Simulation summary

1. Zr₂HfSe₆ in P3̄m1, electrons as charge carriers: r2SCAN+SOC (remark: The undoped crystal's own electrons and holes change the coefficient by 10 μV/K or more up to 10¹⁹ per cm³ at 600 K and up to 10¹⁹ at 900 K, and the second set's often at heavier doping and lower temperature too. Those values hang on the gap, and on giving electrons and holes the same relaxation time. r2SCAN usually makes a gap too narrow. HSE06 gives these bands a gap of 0.82 eV) Seebeck coefficient α for a doping density of 1e+18/cm³ at 600 K -269 μV K⁻¹, Seebeck coefficient α for a doping density of 1e+19/cm³ at 600 K -455 μV K⁻¹, Seebeck coefficient α for a doping density of 1e+20/cm³ at 600 K -273 μV K⁻¹, Seebeck coefficient α for a doping density of 1e+21/cm³ at 600 K -110 μV K⁻¹
2. baddeleyite-type TiO2 in P21/c, electrons: HSE06+SOC Seebeck coefficient α for a doping density of 1e+18/cm³ at 900 K -853 μV K⁻¹, Seebeck coefficient α for a doping density of 1e+19/cm³ at 900 K -654 μV K⁻¹, Seebeck coefficient α for a doping density of 1e+20/cm³ at 900 K -456 μV K⁻¹, Seebeck coefficient α for a doping density of 1e+21/cm³ at 900 K -259 μV K⁻¹
3. PdGeS in Pca2₁: HSE06+SOC intrinsic a-axis conductivity per unit relaxation time (σ_a/τ) at T = 300 K 0.00040 ×10¹⁸ per Ω m s, intrinsic a-axis conductivity per unit relaxation time (σ_a/τ) at T = 600 K 0.10 ×10¹⁸ per Ω m s, intrinsic a-axis conductivity per unit relaxation time (σ_a/τ) at T = 900 K 0.82 ×10¹⁸ per Ω m s, ratio of b-axis electrical conductivity to relaxation time at 300 K without doping 0.00034 ×10¹⁸ per Ω m s, ratio of b-axis electrical conductivity to relaxation time at 600 K without doping 0.087 ×10¹⁸ per Ω m s, ratio of b-axis electrical conductivity to relaxation time at 900 K without doping 0.74 ×10¹⁸ per Ω m s
4. Ag₃LiO₂ in Ibam: r2SCAN static ε_r 9.6